Crystal & System & Method & Remark & Result \\
\hline
zinc–lanthanum neutral-atom pair in isolation & lowest electronic state found, relative to the separated-atom limit & scalar-relativistic r²SCAN & not checked against measurements; r2SCAN's free La atom has a configuration that isn't the lowest in CCSD(T) & E_int at R = 1.6 Å 15.22 eV; E_int at R = 1.8 Å 7.145 eV; E_int at R = 2 Å 3.179 eV; E_int at R = 2.2 Å 1.133 eV; E_int at R = 2.4 Å 0.115 eV; E_int at R = 2.6 Å -0.355 eV \\
iodine–tungsten neutral-atom pair in isolation & lowest electronic state found, relative to the separated-atom limit & scalar-relativistic CCSD(T) & not checked against measurements; lacks spin-orbit coupling, which matters here & E_int at R = 1.2 Å 134.3 eV; E_int at R = 1.3 Å 89.90 eV; E_int at R = 1.4 Å 60.41 eV; E_int at R = 1.5 Å 39.54 eV; E_int at R = 1.6 Å 25.52 eV; E_int at R = 1.8 Å 9.278 eV \\
chromium–arsenic neutral-atom pair in isolation & lowest electronic state found, relative to the separated-atom limit & scalar-relativistic ωB97M-V & not checked against measurements & E_int at R = 0.6 Å 712.3 eV; E_int at R = 0.7 Å 429.3 eV; E_int at R = 0.8 Å 268.4 eV; E_int at R = 0.9 Å 168.4 eV; E_int at R = 1 Å 106.0 eV; E_int at R = 1.1 Å 67.26 eV \\
silver–iodine neutral-atom pair in isolation & lowest electronic state found, relative to the separated-atom limit & scalar-relativistic ωB97M-V & not checked against measurements & E_int at R = 2.4 Å -2.579 eV \\
fluorine–rhodium neutral-atom pair in isolation & lowest electronic state found, relative to the separated-atom limit & scalar-relativistic LDA & not checked against measurements & E_int at R = 0.5 Å 798.6 eV; E_int at R = 0.6 Å 427.3 eV; E_int at R = 0.7 Å 236.0 eV; E_int at R = 0.8 Å 136.0 eV; E_int at R = 0.9 Å 80.22 eV; E_int at R = 1 Å 46.82 eV \\
iron–silver neutral-atom pair in isolation & lowest electronic state found, relative to the separated-atom limit & scalar-relativistic Hartree-Fock & not checked against measurements & E_int at R = 0.3 Å 7857.8 eV; E_int at R = 0.35 Å 5282.5 eV; E_int at R = 0.4 Å 3674.3 eV; E_int at R = 0.45 Å 2639.7 eV; E_int at R = 0.5 Å 1946.9 eV; E_int at R = 0.6 Å 1037.2 eV \\
boron–antimony neutral-atom pair in isolation & lowest electronic state found, relative to the separated-atom limit & scalar-relativistic Hartree-Fock & not checked against measurements & E_int at R = 0.4 Å 1020.9 eV; E_int at R = 0.45 Å 758.6 eV; E_int at R = 0.5 Å 572.3 eV; E_int at R = 0.6 Å 330.2 eV; E_int at R = 0.7 Å 195.5 eV; E_int at R = 0.8 Å 120.5 eV \\
bromine–gold neutral-atom pair in isolation & lowest electronic state found, relative to the separated-atom limit & scalar-relativistic LDA & not checked against measurements & E_int at R = 0.35 Å 9427.6 eV; E_int at R = 0.4 Å 6494.9 eV; E_int at R = 0.45 Å 4579.1 eV; E_int at R = 0.5 Å 3255.8 eV; E_int at R = 0.6 Å 1722.9 eV; E_int at R = 0.7 Å 987.2 eV \\
nitrogen–copper neutral-atom pair in isolation & lowest electronic state found, relative to the separated-atom limit & scalar-relativistic CCSD(T) & not checked against measurements & E_int at R = 0.125 Å 9781.1 eV; E_int at R = 0.15 Å 7065.5 eV; E_int at R = 0.2 Å 3998.4 eV; E_int at R = 0.25 Å 2470.3 eV; E_int at R = 0.3 Å 1641.0 eV; E_int at R = 0.35 Å 1146.7 eV \\
magnesium–thallium neutral-atom pair in isolation & lowest electronic state found, relative to the separated-atom limit & scalar-relativistic Hartree-Fock & not checked against measurements; lacks spin-orbit coupling, which matters here & E_int at R = 2.6 Å 0.386 eV; E_int at R = 2.8 Å 0.139 eV \\
chlorine–arsenic neutral-atom pair in isolation & lowest electronic state found, relative to the separated-atom limit & scalar-relativistic PBE0 & not checked against measurements & E_int at R = 1.1 Å 62.87 eV; E_int at R = 1.2 Å 39.89 eV; E_int at R = 1.3 Å 24.33 eV; E_int at R = 1.4 Å 13.98 eV; E_int at R = 1.5 Å 7.218 eV; E_int at R = 1.6 Å 2.866 eV \\
lithium–hafnium neutral-atom pair in isolation & lowest electronic state found, relative to the separated-atom limit & scalar-relativistic ωB97M-V & not checked against measurements; lacks spin-orbit coupling, which matters here & E_int at R = 0.7 Å 121.9 eV; E_int at R = 0.8 Å 76.80 eV; E_int at R = 0.9 Å 49.23 eV; E_int at R = 1 Å 31.75 eV; E_int at R = 1.1 Å 20.60 eV; E_int at R = 1.2 Å 13.53 eV \\